First-principles data

According to rev-vdW-DF2, the surface reaction BHN(C(CH3)(NCH3))(CH3)(ads) → BN(C(CH3)(NCH3))(CH3)(ads) + H(ads) on Ru(10-11) (remark: this method missed its lab check) has an activation energy from the adsorbed reactant of 0.08 eV.
At the r2SCAN+rVV10//rev-vdW-DF2 level, the surface reaction cyclo[CH(O)CH2CH2CHCHCH2CH2CH](ads) → cod(ads) + O(ads) on Rh(100) (cod: 1,5-cyclooctadiene) (remark: the same calculation in rev-vdW-DF2 missed its lab check) shows an activation energy from the adsorbed reactant of 1.00 eV.
According to RPBE//rev-vdW-DF2, the dissociation of adsorbed Mo(CH2CHCHCH2)3 into adsorbed Mo(CH2CHCHCH2)2(CH2CHCHCH) and H on Mo(110) has an activation energy from the adsorbed reactant of 0.24 eV and a transition-state energy relative to the gas-phase reactant of -3.20 eV.
At the r2SCAN+rVV10//rev-vdW-DF2 level, SiH(CH3)3* → SiH(CH3)2* + CH3* on Ir(111) precovered with 11.6 F atoms/nm² (surface cell area 1.03 nm²) (remark: the same calculation in rev-vdW-DF2 missed its lab check on clean surfaces' barriers; an adsorbed state may be short-lived; only an estimate, as no saddle converged) shows an activation energy from the adsorbed reactant of 0.46 eV.
At the rev-vdW-DF2 level, the reaction C2H4* → 2 CH2* on Al/Cu-terminated η2-CuAl(001) (axes b < c < a) (remark: this method missed its lab check; a much lower path may exist) shows an activation energy from the adsorbed reactant of 2.30 eV and a transition-state energy relative to the gas-phase reactant of 0.92 eV.
At the RPBE//rev-vdW-DF2 level, the decomposition of surface-bound C2H4 to 2 surface-bound CH2 fragments on cobalt/silicon-terminated CoSi2(110) shows an activation energy from the adsorbed reactant of 1.44 eV and a transition-state energy relative to the gas-phase reactant of 0.59 eV.
At the r2SCAN+rVV10//rev-vdW-DF2 level, conversion of the ring species cyclo[C(CH2CH2)CHCHCHCH]* to cyclo[C(CHCH2)CHCHCHCH]* with release of H* onto Al/Ru-terminated RuAl(110) (remark: the same calculation in rev-vdW-DF2 missed its lab check; the slab's lower magnetic state isn't used) shows an activation energy from the adsorbed reactant of 0.17 eV.